4-atom In nucleus on H-terminated Si(111) (1 H per top Si), lowest total energy among the structures sampled, no cluster-surface reaction
functional: HSE06+D3(BJ)//r2SCAN+rVV10
remark: the same calculation in r2SCAN+rVV10 missed its lab check; a larger cell may hold a lower, longer shape; rests on an intact structure that is metastable against reacting with the surface; the program warned about an electronic state
binding energy per atom against isolated adatoms (positive if bound): 0.58 eV